DFT results

crystal  space group  system  functional  remark  result
Lu3YS6  Fdd2  -  r2SCAN  -  magnetic moment 0.0 μB/atom
LuYSc2O6  R-3  -  HSE06  -  computed direct band gap 6.37 eV
Ge2SiC  I-42d  -  HSE06  -  volume per atom 16 Å3/atom
Mn15Si17O48  P1  -  r²SCAN+U  -  volume per atom 12 Å3/atom
Bi2VSbO6(SeO4)2  P-31c  -  r²SCAN+rVV10  -  ρ 5.59 g/cm³; decomposition energy ΔEd (compound minus competing phases) 89 meV per atom; cohesion energy 4.20 eV/atom
TaNiAl  F-43m  V_{Al}⁰  r2SCAN  -  vacancy-induced change in total magnetic moment 2.21 μ_B
Gd16ScAl15O47  P1  -  r2SCAN  -  ΔEf -3.5 eV/atom
KGa3Cl8  P2/c  -  r²SCAN+rVV10  -  shear modulus μ 7 GPa; Young's modulus (Y) 18 GPa
CsRbSmYS4  Pmma  -  HSE06  4f levels left out  computed bandgap energy 3.2 eV
Ba2Sc12Pd10CuSb12S2  P-4m2  -  r2SCAN  -  volume per atom 23 Å3/atom
Sc3IrV4O16  C2/m  -  r²SCAN+U  -  computed bandgap energy 1.6 eV
Hf8O15F2  P-1  -  r2SCAN  -  shear modulus μ 95 GPa; Young's modulus (Y) 240 GPa
Ga(SeH)Se  Cc  -  r2SCAN  -  ρ 4.29 g/cm³; decomposition energy ΔEd (compound minus competing phases) 14 meV per atom; cohesion energy 2.99 eV/atom
orthorhombic perovskite BaCeO3  Pnma  -  r2SCAN  -  decomposition energy ΔEd (compound minus competing phases) -39 meV per atom
Li2ScO2F  Pmmn  -  r2SCAN  -  decomposition energy ΔEd (compound minus competing phases) 35 meV per atom
AgS2  C2/m  -  r²SCAN+rVV10  -  volume per atom 21 Å3/atom